Calculated properties

Compound; Symmetry; Case; Theory; Remark; Result
rocksalt MgO; -; Al interstitial, defects of charge +3 at 1 × 10²⁰ cm⁻³, no scattering by free electrons or holes; r²SCAN + T-matrix and Boltzmann transport; "this method missed its lab check on dopants that give free carriers; the defect's scattering is probably a little low"; "decrease in the lattice contribution to the thermal conductivity at 300 K 41 %; excess thermal resistivity at 300 K 13 m K/kW"
antipolar orthorhombic Pbca ZrO2 with an yttrium cation fraction of 6.25% and a compensating oxygen-vacancy concentration of 1.56% of O sites; -; in-plane cell vectors of the polar phase's (111) plane scaled by +3% biaxial strain, own orientation of lowest energy, one special quasi-random Zr30Y2O63 cell; r²SCAN+rVV10; -; "unit-cell volume per cation site 35.18 Å³; mean in-plane stress (tensile positive) 9.2 GPa"
α-Al2O3; R-3c; K on Al's site, charge -2, K relaxed off the site, no free-carrier scattering, 1e20 defects/cm³, averaged over directions; HSE06 (partly with r²SCAN force constants) + T-matrix and Boltzmann transport; "the same calculation in r2SCAN missed its lab check on dopants that give free carriers; the defect's scattering is probably a little low"; "lattice thermal conductivity (LTC) at T = 200 K 46.9 W/(m·K); lattice thermal conductivity (LTC) at T = 400 K 20.9 W/(m·K); lattice thermal conductivity (LTC) at T = 600 K 14.3 W/(m·K)"
bare C54-TiSi2(001); -; "surface Ti atom (bonded to 8 Si, and to O of the adsorbate; level with the adsorbate-free surface's top heavy atom; one of 2 alike) beside intact adsorbed HCOOH, coverage 0.64 per nm²"; RPBE ΔSCF on r²SCAN+rVV10 geometries; "its lab check passed, but had no case like this; the thin slab distorts; the surface is metastable, as it has a lower form; its calibration, in a metal, may not carry over"; Ti 2p3/2 core-level binding energy relative to E_F (calibrated against one experimental peak) 453.90 eV